DFT results

GeBiSbTe4, neutral tellurium-site vacancy (next to 3 Bi) in a sheet, 28-atom host supercell, chemical potentials taken from the elemental phases; optB88-vdW (remark: doubtful: it includes the strain energy of another functional's geometry); energy of formation: 1.31 eV
Hf2CSi(100) surface (space group Imm2), 9.3 Å thick; r2SCAN; average DOS within approximately ±0.2 eV of the Fermi level: 0.676 states/eV per atom
CaFI(11-20) surface (space group P6_3/mmc), 11.0 Å thick; LDA; calculated minimum direct energy gap: 3.746 eV
Ga5InP3As3 (space group Cm); revPBE (remark: doubtful: it includes the strain energy of another functional's geometry); heat of formation: -0.31 eV/atom
gallium antimonide(100) surface (space group I-4m2), 11.1 Å thick; PBE; work function: 4.41 eV [experiment: GaSb (F-43m): work function = 4 eV (single crystal, (100) face, p-type)]
AlGa3P4 (space group Pmm2), neutral aluminum antisite on the gallium site (site 2 of 2), calculated in a cell of 32 atoms; revPBE; calculated maximum gap around the Fermi energy: 1.742 eV; calculated highest occupied to lowest unoccupied eigenvalue gap: 1.742 eV
zinc-blende SiGe(110) surface (space group F-43m), 5.9-Å-thick slab passivated with hydrogen; PW91+SOC; electron affinity: 3.21 eV
Mg4SeTe3 (space group P-4m2), Cl substituting for Se, 1 in 4; r2SCAN; unit-cell edge length a: 4.502 angstrom; c lattice constant: 12.56 angstrom; ⟨d⟩ from the doped site to its 4 NNs: 2.687 angstrom; atomic volume change ΔΩ/Ω0: 0.500 %
GaBP2 (space group R3m), Zn substituting for Ga, 1 in 7; PET-OMat-S (machine-learned potential); ΔE_sub: 0.43 eV
rutile-type iridium dioxide, neutral oxygen-site vacancy, calculated in a cell of 24 atoms; r2SCAN; average outward displacement of the defect's nearest neighbors: -0.134 angstrom; maximum host-atom displacement Δr_max: 0.211 angstrom
bismuth telluride iodide (space group P3m1); HSE06@PBE; calculated minimum direct energy gap: 1.693 eV [experiment: BiTeI (P-3m1): band gap = 0.38 eV]
matlockite PbFCl; LDA (remark: doubtful: it includes the strain energy of another functional's geometry); heat of formation: -2.04 eV/atom [experiment: formation enthalpy = -534 kJ/mol (tetragonal)]